First-principles data

When LiWF4 in P2/c is calculated with r2SCAN+U, the formation energy per atom is -2.70 eV per atom.
When SbN in Pnma is calculated with r2SCAN+rVV10, the formation energy per atom is 0.31 eV per atom.
We ran r2SCAN meta-GGA on Ba2NiH6 in Cmce and found that its formation energy per atom is -0.51 eV per atom.
We ran HSE06 hybrid DFT on intermetallic SrCaPb in Pnma and found that its formation energy per atom is -0.69 eV per atom.
We ran r2SCAN meta-GGA on potassium phosphide (K$_2$P$_3$) in Fmmm and found that its formation energy per atom is -0.57 eV per atom.
We ran r2SCAN+U on Rb2MnP2O7 in Cm and found that its formation energy per atom is -2.49 eV per atom.
We ran r2SCAN meta-GGA on iron iridium platinum silicide (Fe$_4$IrPtSi$_2$) in P-4m2 and found that its formation energy per atom is -0.35 eV per atom.
We ran r2SCANh on orthorhombic perovskite SrHfO$_3$ in Pnma and found that its formation energy per atom is -3.67 eV per atom. Experimentally, it has a formation enthalpy of -426.26 kcal/mol (298 K).